Simulation summary

| crystal | symmetry | system | theory | remark | result |
|---|---|---|---|---|---|
| zinc-blende TlBi(110) slab | - | d_slab = 14.5 Å | r2SCAN | doubtful: the cells may differ in a second way, such as a distortion that only some of them made, so their differences needn't come from the stated change | mean distance to the nearest neighbour 2.971 Å |
| W₂MoGe₃Si₃(010) slab | Cm | d_slab = 9.3 Å | PBE | - | mean distance to the nearest neighbour 2.568 Å; distance between the film's outermost nuclei 7.603 Å; shortest distance between two atoms 2.503 Å |
| metallic rhodium(110) slab | Fm3̄m | d_slab = 4.0 Å | PBEsol | - | mean distance to the nearest neighbour 2.514 Å; distance between the film's outermost nuclei 2.461 Å; shortest distance between two atoms 2.460 Å |
| titanium monosilicide(010) slab | Cmmm | d_slab = 8.2 Å | PBEsol | - | mean distance to the nearest neighbour 2.624 Å; distance between the film's outermost nuclei 6.151 Å; shortest distance between two atoms 2.623 Å |
| niobium mononitride | - | (11-20) film, thickness ≈ 9 Å, Ta substituted for the outermost Nb | PBEsol | - | mean distance to the nearest neighbour 2.136 Å; height between the outermost atoms 7.140 Å; distance from a replaced site to the nearest atom of the rest of the film 2.032 Å |
| AgIn intermetallic | P6̄m2 | (112̄0) face, d_slab = 7.9 Å | PBEsol | - | mean distance to the nearest neighbour 2.804 Å; distance between the film's outermost nuclei 6.538 Å; shortest distance between two atoms 2.777 Å |
| Ti2AgIn | P4mm | (110) surface, 7.0 Å film | LDA | - | mean distance to the nearest neighbour 2.727 Å; distance between the film's outermost nuclei 5.224 Å; shortest distance between two atoms 2.602 Å |
| CoNiCu | C2/m | (100) surface, 6.1 Å film | PBEsol | - | mean distance to the nearest neighbour 2.450 Å; distance between the film's outermost nuclei 4.091 Å; shortest distance between two atoms 2.450 Å |
| MgZn3O4 | R-3m | (11-20) surface, 7.6 Å film | PBE | - | mean distance to the nearest neighbour 2.052 Å; distance between the film's outermost nuclei 5.989 Å; shortest distance between two atoms 2.006 Å |
| C49 TiSi2 | Cmcm | (001) surface, 7.1 Å film | PBEsol | - | mean distance to the nearest neighbour 2.457 Å; distance between the film's outermost nuclei 5.538 Å; shortest distance between two atoms 2.372 Å |
| CaBi₂ intermetallic | Cmcm | (001) face, d_slab = 4.5 Å | r2SCAN | - | mean distance to the nearest neighbour 3.078 Å; distance between the film's outermost nuclei 2.749 Å; shortest distance between two atoms 2.950 Å |
| Ag | Fm-3m | (110) surface, 7.1 Å film | LDA | - | mean distance to the nearest neighbour 2.763 Å; distance between the film's outermost nuclei 5.512 Å; shortest distance between two atoms 2.756 Å |
| rutile iridium dioxide(001) slab | - | d_slab = 4.7 Å | PBEsol | - | mean distance to the nearest neighbour 1.906 Å; distance between the film's outermost nuclei 3.097 Å; shortest distance between two atoms 1.880 Å |
| In3NPAs | Cm | (010) surface, 6.1 Å film | r2SCAN | - | mean distance to the nearest neighbour 2.280 Å; distance between the film's outermost nuclei 4.804 Å; shortest distance between two atoms 2.074 Å |
| HfTa2C3 | Cmcm | (001) surface, 6.7 Å film | PBEsol | - | mean distance to the nearest neighbour 2.174 Å; distance between the film's outermost nuclei 4.622 Å; shortest distance between two atoms 2.079 Å |
| ordered ZrSe₀.₅S₁.₅ | - | sheet | PBE | - | mean distance to the nearest neighbour 2.595 Å; height between the outermost atoms 3.290 Å; lattice constant a 7.422 Å; mean distance from S to its 3 nearest neighbours 2.575 Å; mean distance from Se to its 3 nearest neighbours 2.701 Å |
| NiCuAl | Imm2 | (010) surface, 5.0 Å film | PBE | - | mean distance to the nearest neighbour 2.481 Å; distance between the film's outermost nuclei 3.263 Å; shortest distance between two atoms 2.442 Å |
| indium molybdenum oxide In₂MoO₆ | P4₂/mnm | (001) face, d_slab = 14.4 Å | PBE | - | mean distance to the nearest neighbour 1.976 Å; distance between the film's outermost nuclei 12.50 Å; shortest distance between two atoms 1.891 Å |
| Mn₂SbBi(112̄0) slab | P6̄m2 | d_slab = 6.3 Å | PBE | - | mean distance to the nearest neighbour 2.753 Å; distance between the film's outermost nuclei 4.426 Å; shortest distance between two atoms 2.697 Å |
| scandium yttrium nitride Sc₄YN₅ | C2/m | (100) face, d_slab = 9.4 Å | r2SCAN | - | mean distance to the nearest neighbour 2.097 Å; distance between the film's outermost nuclei 7.872 Å; shortest distance between two atoms 2.011 Å |
| Si₂CGe(112̄0) slab | R3m | d_slab = 3.4 Å | PBE | - | mean distance to the nearest neighbour 1.944 Å; distance between the film's outermost nuclei 2.959 Å; shortest distance between two atoms 1.783 Å |
| ordered Cd₀.₅Hg₀.₅Se(112̄0) slab | P3m1 | d_slab = 8.7 Å | PBEsol | - | mean distance to the nearest neighbour 2.592 Å; distance between the film's outermost nuclei 6.892 Å; shortest distance between two atoms 2.565 Å |
| rutile-type chromium dioxide(001) slab | - | d_slab = 5.8 Å | PBEsol | - | mean distance to the nearest neighbour 1.754 Å; distance between the film's outermost nuclei 4.665 Å; shortest distance between two atoms 1.722 Å |
| hafnium titanium nitride HfTiN | Cmmm | (010) face, d_slab = 11.2 Å | PBEsol | - | mean distance to the nearest neighbour 2.114 Å; distance between the film's outermost nuclei 10.34 Å; shortest distance between two atoms 2.068 Å |
| double perovskite Cs₂AgInF₆(110) slab | - | d_slab = 12.7 Å | PBEsol | - | mean distance to the nearest neighbour 2.304 Å; distance between the film's outermost nuclei 12.12 Å; shortest distance between two atoms 2.019 Å |
| ordered Hf₀.₅Zr₀.₅C(110) slab | P4/mmm | d_slab = 7.0 Å | PBEsol | - | mean distance to the nearest neighbour 2.264 Å; distance between the film's outermost nuclei 4.612 Å; shortest distance between two atoms 2.214 Å |
| cubic sodium bismuthide(110) slab | - | d_slab = 10.8 Å | PBEsol | - | mean distance to the nearest neighbour 3.190 Å; distance between the film's outermost nuclei 8.728 Å; shortest distance between two atoms 3.155 Å |
| WGeSi | Cmcm | (001) surface, 6.9 Å film | LDA | - | mean distance to the nearest neighbour 2.521 Å; distance between the film's outermost nuclei 5.093 Å; shortest distance between two atoms 2.467 Å |
| lithium beryllium arsenide LiBeAs | P4/nmm | (100) face, d_slab = 11.2 Å | PBEsol | - | mean distance to the nearest neighbour 2.375 Å; distance between the film's outermost nuclei 9.438 Å; shortest distance between two atoms 2.181 Å |
| L12 Fe₃Pt(111) slab | Pm3̄m | d_slab = 4.2 Å | PBEsol | - | mean distance to the nearest neighbour 2.560 Å; distance between the film's outermost nuclei 2.109 Å; shortest distance between two atoms 2.548 Å |
| zinc-blende aluminum arsenide(110) slab | - | d_slab = 8.1 Å | PBE | - | mean distance to the nearest neighbour 2.456 Å; distance between the film's outermost nuclei 6.565 Å; shortest distance between two atoms 2.446 Å |
| ordered Hg₀.₅Zn₀.₅Se₀.₅Te₀.₅(112̄0) slab | R3m | d_slab = 6.6 Å | PBE | - | mean distance to the nearest neighbour 2.571 Å; distance between the film's outermost nuclei 5.104 Å; shortest distance between two atoms 2.456 Å |